Task: estimate the rev-vdW-DF2 result for adsorbed SiFI on Co/Si-terminated CoSi2(110) (remark: this method missed its lab check).
Answer: formation energy (against HF(g), SiH4(g), HI(g) and H2(g)) -2.88 eV

Task: estimate the optB88-vdW//rev-vdW-DF2 result for SiH2SiH2 adsorbed on a silicon-terminated Mo3Si(110) slab precovered with 4.4 chlorine atoms per nm² (lateral cell area: 1.35 nm²) (remark: the same calculation in rev-vdW-DF2 missed its lab check on clean surfaces).
Answer: formation energy (against SiH4(g) and H2(g)) -1.73 eV and change in adsorption energy from the clean surface (positive if weaker) -0.24 eV

Q: What does rev-vdW-DF2 give for CH2CHCH2 adsorbed on a MnP-type RhSi(011) slab (axes b < a < c), Si-terminated and precovered with 6.3 Cl per nm² (lateral cell area: 1.58 nm²) (remark: this method missed its lab check on clean surfaces)?
A: The formation energy (against CH4(g) and H2(g)) is 2.80 eV and the change in adsorption energy from the clean surface (positive if weaker) is 0.64 eV.

Q: What does r²SCAN+rVV10//rev-vdW-DF2 give for O adatom on Ir(100) (remark: the same calculation in rev-vdW-DF2 missed its lab check)?
A: The formation energy (against H2O(g) and H2(g)) is 0.30 eV.

Q: What does optB88-vdW//rev-vdW-DF2 give for SiH3 on Si-terminated tetragonal WSi2(112) in the presence of preadsorbed oxygen (14.5 × 10¹⁴ atoms/cm²) (lateral cell area: 1.24 nm²) (remark: the same calculation in rev-vdW-DF2 missed its lab check on clean surfaces; the surface itself rearranges; the layer has a lower arrangement that the search missed; may include a further rebuilding of the surface)?
A: The formation energy (against SiH4(g) and H2(g)) is 0.07 eV.

Q: What does HSE06+D3(BJ) give for an O vacancy near the interface of amorphous SiO2 on monolayer MoS2 (6.1 Å into the amorphous SiO2 from interface 1, at a site bonded to 2 Si, Fermi level at the VBM of monolayer MoS2, against O2 molecules) (remark: one site in one model; not checked against measurements)?
A: The formation energy (charge +2) is 5.11 eV, the formation energy (charge +1) is 5.76 eV and the formation energy (charge 0) is 5.85 eV.

Task: estimate the r²SCAN result for the V_O+H complex in a-InLaO with In:La = 5:1 (site-averaged, Fermi level at the conduction band minimum (n-type limit), ½O2 and ½H2 references) (remark: a learned potential made the glass; not checked against measurements).
Answer: formation energy (charge +1) 3.04 eV

Q: What does optB88-vdW//rev-vdW-DF2 give for Cu(CH3CH(CH2)CH3) adsorbed on Al/Cu-terminated η2-CuAl(001) (axes b < c < a) (remark: the same calculation in rev-vdW-DF2 missed its lab check)?
A: The formation energy (against Cu(s), CH4(g) and H2(g)) is 2.14 eV.

Task: estimate the HSE06 result for V_O in amorphous In-Sc-O (In:Sc = 5:1 at. ratio) (averaged over 3 sites with 4 In neighbours around the O site, EF at the CBM, relative to ½O2) (remark: a learned potential made the glass; not checked against measurements; at some sites another trap is over 1 eV lower).
Answer: formation energy (charge 0) 3.31 eV

Q: What does HISS give for amorphous indium gallium zinc oxide (In:Ga:Zn = 2:1:1 in atomic ratio) with interstitial oxygen (at a site where it rests at charge 0 as a peroxide ion, with O bonded to Zn at 2.06 Å, In at 2.18 Å, In at 2.40 Å, and O bonded to In at 2.16 Å, In at 2.19 Å, Zn at 2.28 Å, Fermi level at the conduction band minimum, against ½O2) (remark: a learned potential made the glass; not checked against measurements, and a related check on crystals missed; one site in one model; a lower form exists)?
A: The formation energy (charge -2) is -1.53 eV.

Task: estimate the RPBE//rev-vdW-DF2 result for Al(CH3)2 adsorbed on an aluminum-terminated RuAl(100) slab precovered with 16.7 oxygen atoms per nm² (lateral cell area: 1.07 nm²) (remark: the same calculation in rev-vdW-DF2 missed its lab check on clean surfaces; the surface itself rearranges; the layer rearranges into a lower form than its reference; an adsorbed state may be short-lived).
Answer: formation energy (against Al(s), CH4(g) and H2(g)) -0.92 eV

Task: estimate the HSE06 result for N substituting for O near the interface of Al2O3 on GaN(0001) (4.6 Å into the amorphous Al2O3 from interface 2, the N face, (000-1), of GaN against Al2O3, at a site bonded to 3 Al, Fermi level at the VBM of GaN, against N2 molecules and O2 molecules) (remark: one site in one model; not checked against measurements).
Answer: formation energy (charge +1) 4.08 eV, formation energy (charge 0) 5.04 eV and formation energy (charge -1) 6.75 eV

Q: What does HSE06 give for the C-site vacancy in the interface region of SiO2 on a 4H-SiC(11-20) substrate (2.3 Å into the 4H-SiC from interface 1, at a site bonded to 4 Si, Fermi level at the VBM of 4H-SiC, against graphite) (remark: one site in one model; involves a charge that breaks a bond of the interface's own; not checked against measurements)?
A: The formation energy (charge -1) is 5.42 eV and the formation energy (charge -2) is 8.52 eV.

Q: What does HISS give for Al on Si's site near the interface of SiO2 on the polar faces of Al0.25Ga0.75N (2.4 Å into the amorphous SiO2 from interface 1, the metal face, (0001), of Al0.25Ga0.75N against SiO2, at a site bonded to 4 O, Fermi level at the VBM of Al0.25Ga0.75N, against fcc Al and Si) (remark: one site in one model; a hybrid's energy for a metal is a doubtful reference; not checked against measurements)?
A: The formation energy (charge +1) is 1.95 eV, the formation energy (charge 0) is 2.60 eV and the formation energy (charge -1) is 3.12 eV.

Q: What does HSE06 (relaxed in HSE06) give for F interstitial in amorphous In-Ga-O (In:Ga = 1:5) (site where it relaxes to a fluoride ion in charge state -1, F coordinated to two Ga atoms at 2.08 and 2.09 Å, EF at the CBM, relative to ½F2) (remark: a learned potential made the glass; not checked against measurements; one site in one model; includes a lasting rearrangement of the glass)?
A: The formation energy (charge -1) is -3.44 eV.

Task: estimate the HISS result for oxygen interstitial close to the amorphous HfO2/amorphous InGaZnO4 interface (site in a-InGaZnO4 at 4.5 Å from interface no. 2, bound to 2 O in the +2 state and to 1 In plus 2 Zn in the -2 state, Fermi energy at the a-InGaZnO4 valence band edge, vs. O2 molecules) (remark: one site in one model; its depth differs with its charge; not checked against measurements).
Answer: formation energy (charge -1) 3.63 eV

Q: What does HISS give for an interstitial N2 molecule in amorphous In-Ga-Zn oxide (In:Ga:Zn = 5:1:6) (at a site beside a void where it rests at charge 0 as an N2 molecule, with N bonded to Zn at 2.49 Å, and N bonded to no metal, Fermi level at the conduction band minimum, against N2 gas) (remark: a learned potential made the glass; not checked against measurements; without dispersion; one site in one model)?
A: The formation energy (charge 0) is 0.84 eV.

Task: estimate the RPBE//rev-vdW-DF2 result for O_ad on acac/Ru(10-15) with an acac areal density of 1.8 nm⁻² (1.69 nm² cell, acac: acetylacetonate) (remark: the same calculation in rev-vdW-DF2 missed its lab check on clean surfaces).
Answer: formation energy (against H2O(g) and H2(g)) -0.64 eV

Task: estimate the r²SCAN+rVV10//rev-vdW-DF2 result for cyclo[CCHCHCHCCHCHCH]* on Rh(100) (remark: the same calculation in rev-vdW-DF2 missed its lab check).
Answer: formation energy (against CH4(g) and H2(g)) 8.12 eV

Q: What does r²SCAN+rVV10//rev-vdW-DF2 give for SiH2I* on Si-terminated C54-TiSi2(111) with 4.4 preadsorbed CH3CH(CH3)O* per nm² (lateral cell area: 1.36 nm²) (remark: the same calculation in rev-vdW-DF2 missed its lab check on clean surfaces; the surface itself rearranges; the layer rearranges into a higher form than its reference, and a lower one may exist; the layer has a lower arrangement that the search missed; the search may have missed a lower arrangement of the layer)?
A: The formation energy (against SiH4(g), HI(g) and H2(g)) is -0.63 eV and the change in adsorption energy from the clean surface (positive if weaker) is 0.84 eV.

Task: estimate the DD-PBE0 result for amorphous indium gallium zinc oxide (In:Ga:Zn = 10:1:1 in atomic ratio) with interstitial oxygen (site stable as a peroxide at charge 0, O coordinated by In (2.12 Å) and Ga (2.15 Å), its partner O by In (2.17 Å) and In (2.18 Å), with EF at the CBM and the chemical potential taken from ½O2) (remark: a learned potential made the glass; not checked against measurements, and a related check on crystals missed; one site in one model; includes a lasting rearrangement of the glass).
Answer: formation energy (charge -2) -1.15 eV

Q: What does HSE06 give for interstitial H near the interface of Al2O3 on In-terminated InAs(001) (2.0 Å into the InAs from interface 2, the lower cation-terminated (001) face of InAs against Al2O3, bonded to 1 As at charge +1, bonded to 1 In at charge -1, Fermi level at the VBM of InAs, against H2 molecules) (remark: one site in one model; includes a wider rearrangement of the stack; not converged with the cell's size; not checked against measurements)?
A: The formation energy (charge +1) is -0.62 eV.

Q: What does HSE06+D3(BJ) give for an O vacancy near the interface of amorphous HfO2 on monolayer MoS2 (3.0 Å into the amorphous HfO2 from interface 2, at a site bonded to 4 Hf, Fermi level at the VBM of monolayer MoS2, against O2 molecules) (remark: one site in one model; not checked against measurements)?
A: The formation energy (charge +1) is 3.71 eV and the formation energy (charge 0) is 6.51 eV.

Task: estimate the HISS result for V_Ga near the interface of SiO2 with the (1-100) face of GaN (6.3 Å into the GaN from interface 1, at a site bonded to 4 N, Fermi level at the VBM of GaN, against α-Ga) (remark: one site in one model; a hybrid's energy for a metal is a doubtful reference; not checked against measurements).
Answer: formation energy (charge 0) 8.11 eV, formation energy (charge -1) 9.83 eV, formation energy (charge -2) 12.15 eV and formation energy (charge -3) 14.98 eV